At the r2SCAN meta-GGA level, Ag6IrF12 (space group R-3) (remark: the magnetic order is undecided) shows a magnetic moment per atom of 0.16 Bohr magnetons per atom.
At the r2SCAN meta-GGA level, the (010) surface of Cd3Ti2O7 (space group Cmc21) shows a γ_surf of 0.83 J/m².
According to r²SCAN+rVV10, a NaB3H8(021) slab (space group Pmmn) has a γ_surf of 0.20 J/m².
At the r2SCAN meta-GGA level, AuAlO2 (space group R-3m) shows a magnetic moment per atom of 0.00 Bohr magnetons per atom.
According to r²SCANh, RbLaO2 (space group R-3m) has a theoretical bandgap of 4.65 eV.
According to r²SCAN+U, Rb2CrO3 (space group P21/m) has a formation energy of -1.96 eV/atom.
According to r2SCAN meta-GGA, a MgZnS2(100) slab (space group P-4m2) has a γ_surf of 0.60 J/m².
At the r2SCAN meta-GGA level, a HfCoGa(11-21) slab (space group P-62m) shows a γ_surf of 2.01 J/m².
At the r²SCANh level, Lu2MoO6 (space group P321) shows an ε_s of 23.8.
At the r2SCAN meta-GGA level, MoN (space group P63/mmc) shows a spin polarization of the current (negative for minority spin) of 0.00 %, a minimum directional plasma frequency of 3.40 eV, a largest principal value of the plasma frequency tensor of 8.06 eV, a ρ × λ of 7.9 10⁻¹⁶ Ω m², a best-axis resistivity scaling figure of merit ρ_0 × λ of 5.9 10⁻¹⁶ Ω m² and a ρλ along the worst axis of 25.1 10⁻¹⁶ Ω m².
At the r2SCAN meta-GGA level, orthorhombic CaNbO3 shows a r2SCAN resistivity of a square wire of width 8 nm at 300 K, including any spin-orbit correction of 35.9 uOhm cm, a Drude relaxation time at 300 K (r2SCAN, with any spin-orbit correction) of 12.4 fs, an electrical resistivity due to phonon scattering at 77 K in the Ziman approximation, using r2SCAN with any correction for spin-orbit interaction of 1.58 uOhm cm, a plasma frequency (r2SCAN, with any SOC correction) of 4.06 eV, a phonon-limited TCR at 300 K of 0.463 % per K and a ratio of worst-direction to best-direction resistivity in r2SCAN, after any SOC correction of 1.25.
According to r²SCANh, Zn2ScSbO6 (space group R3) has a theoretical bandgap of 4.01 eV.
At the strained cells' levels (r²SCAN, without spin-orbit coupling) level, MgSb4Te7 (space group P-3m1) shows a hole deformation potential of 6.5 eV.
At the r²SCAN with the coupling to phonons level, anti-CdI2-type Ta2C shows an electronic specific heat coefficient γ calculated with r2SCAN of 1.76 mJ/(mol K²).
At the r²SCAN+rVV10 level, rock-salt NiO shows a highest magnetic moment on any atom of 1.57 Bohr magnetons, a spontaneous magnetization of 0.00 T and a ferromagnetic stabilization energy relative to the lowest competing magnetic order of -173 meV per magnetic atom. In the lab, it shows an ordered moment of 1.8 μB (for Ni, neutron diffraction).
At the r²SCANh level, Cu2HgSiSeS3 (space group Pmn21) shows an optical permittivity ε_opt of 7.40, a frequency of the lowest Γ-point optical mode of 32 cm^-1 and a highest Γ-point phonon frequency including LO–TO splitting of 536 cm^-1.
According to AMSET without the carriers' screening of phonons (r²SCAN's bands fitted to HSE06's, with spin-orbit coupling), K2Mg3SiP4 (space group C222) has a fraction of hole scattering due to polar phonons in the pure crystal at 900 K of 97 %, a ratio of the maximum p-type power factor along the best axis to the worst-axis power factor at the same carrier concentration (AMSET, 900 K) of 1.6, a p-type PF_max (AMSET, best axis, 900 K) of 6.0 μW/(cm K²), an AMSET electrical conductivity at 900 K for a hole concentration of 10¹⁹ cm⁻³ of 4 S/cm and a hole mobility at p = 10¹⁹ cm⁻³ and 900 K (AMSET) of 3 cm² V⁻¹ s⁻¹.
According to r²SCAN+D4, TiSCl (space group Pmmn) has a bulk modulus K of 28 GPa.
According to r2SCAN meta-GGA, an Ag4TeS5(301) slab (space group I4/m) has a γ_surf of 0.38 J/m².
At the r²SCAN+rVV10 level, Cu2ZnSiSe3S (space group Cm) shows a formation energy of -0.52 eV/atom.
According to r2SCAN meta-GGA, CaAl2Si2 (space group P-3m1) has a formation energy of -0.36 eV/atom.
At the r2SCAN meta-GGA level, TaMo7 (space group C2/m) shows a crystallographic density D_x of 11.14 g/cm3, an E_compound − E_competing phases of 4 meV per atom, a crystal binding energy relative to isolated atoms of 5.99 eV/atom and a DOS at the Fermi level of 0.48 per eV per atom.
According to r²SCAN+rVV10, CdTi2O5 (space group Cmcm) has a V/N of 12.3 Å³/atom.
At the r2SCAN meta-GGA level, the (100) surface of BaMgZn2 (space group Pnma) shows an E_vac − E_F of 3.25 eV.
According to r2SCAN meta-GGA, ZnAlAsSe (space group Pmm2) has a crystallographic density D_x of 4.48 g/cm3, an E_compound − E_competing phases of 39 meV per atom and a crystal binding energy relative to isolated atoms of 3.31 eV/atom.
According to HSE06 hybrid DFT, NaGaW2O8 (space group P2/c) has a theoretical minimum direct energy gap of 4.86 eV, a crystallographic density D_x of 7.00 g/cm3 and an E_compound − E_competing phases of 9 meV per atom.
According to PBE0, Y2O2(O2) (space group C2/m) has a theoretical minimum direct energy gap of 6.63 eV, a crystallographic density D_x of 5.22 g/cm3 and an E_compound − E_competing phases of 25 meV per atom.
At the Boltzmann equation in r²SCAN+rVV10 level, In2TeSe (space group P-6m2) shows an off-diagonal fraction κ_OD/κ_L at 300 K (BTE, r2SCAN) of 0.57 %, a κ_ph anisotropy ratio (max/min, 300 K, r2SCAN-BTE) of 11.25, a minimum principal component of κ_ph(300 K) from the BTE at the r²SCAN level of 0.68 W m-1 K-1, a r2SCAN Boltzmann-equation mean phonon linewidth relative to frequency at 300 K of 1.05 % and a lattice thermal conductivity (κ_xx + κ_yy + κ_zz)/3 at 300 K (r2SCAN, BTE) of 5.36 W m-1 K-1.
According to r²SCAN, for the best-conducting or the mean polarisation, NbW5 (space group Cmmm) (remark: above a zero of ε1 at 2.14 eV that is too damped to count) has a lowest plasmon energy for the most conductive or the average polarisation of 15.43 eV.
According to r²SCAN+U, YMnFeO5 (space group Pbam) has a crystallographic density D_x of 5.25 g/cm3 and an E_compound − E_competing phases of -16 meV per atom.
At the r²SCAN+rVV10 level, Cu2GaAlS4 (space group I-4) shows a rigidity modulus of 38 GPa and a Young's modulus of elasticity of 101 GPa.
At the r2SCAN meta-GGA level, beta-Ca2SiO4 shows a rigidity modulus of 56 GPa and a Young's modulus of elasticity of 145 GPa. In experiments on Ca2SiO4 (phase not stated), the Young's modulus is 140 GPa.